gas-phase oxidative addition Ru(chd)(CO)2 + PH3 → RuH(PH2)(chd)(CO)2, chd: 1,3-cyclohexadiene / ωB97X-D3(BJ) (remark: a species has a lower, rearranged form; the path may end in a higher isomer of the product) / r(P···H) in the product (cleaved bond) 3.98 angstrom / Mayer bond order (MBO) of the cleaved P–H bond in the product 0.00 / new Ru–P bond length in the product 2.47 angstrom / Mayer's bond order for the new ruthenium-phosphorus bond in the reaction product 0.83 / new Ru–H bond length in the product 1.61 angstrom / Mayer's bond order for the new ruthenium-hydrogen bond in the reaction product 0.74
V_N–2H complex near the Al2O3/GaN(0001) interface, 6.2 Å deep in GaN, interface 2, N-face (000-1) GaN/Al2O3 / HSE06 hybrid DFT (remark: one site in one model; this method missed its lab check) / isotropic Ga-69 hyperfine coupling constant of the atom with the largest spin density, charge state 0 974.9 MHz